Formula & Space group & System & Theory & Remark & Result \\
\hline
NiPd7Cu2Ag2 & P1 & - & EAM (force field) & - & atomic volume 14 Å³/atom \\
Ti5Pd & Cmmm & - & TM & - & density of electronic states g(E) within roughly 0.4 eV on either side of the Fermi level 1.448 states/eV per atom \\
Sc$_{3}$Ga & P6$_{3}$/mmc & - & vdW-DF & doubtful: it includes the strain energy of another functional's geometry & formation energy from the elements -0.3 eV atom⁻¹ \\
Sc$_{2}$Zr$_{2}$SeS$_{5}$ & Pm & - & DFT-r2SCAN & - & atomic volume 22 Å³/atom \\
Zr$_{2}$Ru$_{3}$In & P4/mmm & nickel dopant on a ruthenium site (NiRu) (next to 6 Ru and 8 Zr), 1/12 substitution & DFT-HSE06 & - & substitution energy 1.0 eV \\
MnPt$_{2}$Zn$_{8}$ & Immm & (0 1 0) face, 7.0 Å thick & DFT-r2SCAN & not the ground state & magnetic moment per atom 0.4 Bohr magnetons per atom \\
Ir3Zn & Imm2 & (100) surface, 5.4 Å film & MGGAC & - & density of electronic states g(E) within roughly 0.2 eV on either side of the Fermi level 0.987 states/eV per atom \\
NaAcPb2S4 & I-4m2 & - & SevenNet-l3i5 (machine-learned potential) & - & G$_{Hill}$ 26.00 GPa; Hill-averaged Young's modulus 66.15 GPa; C$_{11}$ 105.1 GPa; C$_{12}$ 19.42 GPa; C$_{13}$ 20.02 GPa; C$_{33}$ 106.3 GPa \\